| Compound | Space group | Case | Theory | Remark | Highest phonon wavenumber at q = 0 (without LO–TO splitting) [cm⁻¹] |
|---|---|---|---|---|---|
| ZrCr2AlC2 | #194 | - | PET-OMat-S (machine-learned potential) | without LO-TO splitting | 575 |
| Fe5Co2Sn | #139 | - | DFT-PBEsol | without LO-TO splitting | 292 |
| CaCd2P2 | #164 | +2% biaxial (0001) strain at constant perpendicular cell length | DFT-PBEsol | without LO-TO splitting | 244 |
| Mg6Ni2Ag | #164 | - | DFT-PBEsol | without LO-TO splitting | 321 |
| YRh2Al2 | #139 | - | MACE-MPA-0 (machine-learned potential) | without LO-TO splitting | 321 |
| TaAu5 | #123 | - | DFT-PBEsol | without LO-TO splitting | 172 |
| B3NP2 | P3m1 | - | DFT-PBEsol | without LO-TO splitting | 979 |
| ZrRu8 | I4/mmm | - | PET-OMat-S (machine-learned potential) | without LO-TO splitting | 222 |